Calculated properties

PBE0-D3(BJ) run on gaseous [ZnH(vinyl)]2 finished: distance between the two central atoms = 2.698 angstrom